crystal	symmetry	theory	maximum local moment m_max [μ_B]	min(E_non-FM) − EFM [meV per magnetic atom]
MnFeCrTcO6	#146	r2SCAN+U	4.08	-149.5